Computed values

alpha-quartz SiO2, Bi dopant on a Si site, net spin 1 μB at charge 0 and 0 μB at charge -1
functional: DD-r²SCAN
configuration coordinate displacement ΔQ for the 0/-1 transition: 14.98 amu^½ Å
peak atomic displacement for the 0/-1 charge-state pair: 1.69 Å

amorphous InGaZnO4 (a-InGaZnO4), O atom (bonded to 1 In, 1 Ga and 1 Zn; 3.96 Å from the defect) at interstitial H (charge +1; as a hydroxyl; nearest metals In at 2.5 Å, Ga at 2.6 Å, Ga at 2.7 Å, Zn at 2.7 Å and In at 3.0 Å)
functional: LAK on r²SCAN geometries
remark: such values missed their lab check; a learned potential made the glass
¹⁷O quadrupolar coupling constant C_Q: 4.11 MHz